1. rhombohedral Ga2Al3PSb4 (space group R3m): GGA-PBEsol formation energy -0.2 eV per atom
2. trigonal Sn2Si (space group P3m1): MS0 formation energy 0.2 eV per atom
3. trigonal Sr3SSe2 (space group P-3m1): HSE06 formation energy -2.3 eV per atom
4. orthorhombic NbMo2C2N (space group Amm2): HSE06 formation energy -0.5 eV per atom
5. tetragonal ZrAgGa2 (space group P4/mmm): BEEF-vdW formation energy -0.4 eV per atom
6. tetragonal RuPt (space group P4/nmm): r²SCAN formation energy 0.0 eV per atom
7. orthorhombic CGe2Si5 (space group Pmm2): optB88-vdW formation energy 0.2 eV per atom
8. hexagonal CaZnGa (space group P6_3/mmc): LDA formation energy -0.4 eV per atom
9. monoclinic La2AlSbTe6 (space group Cm): rVV10 formation energy -0.8 eV per atom
10. CaCuZnAl (space group R3m): HSE06 formation energy -0.2 eV per atom
11. Cd5ZnSe3Te3 (space group P3m1): LDA formation energy -0.4 eV per atom
12. tetragonal TiRhZn (space group P4mm): GGA-PBEsol formation energy -0.5 eV per atom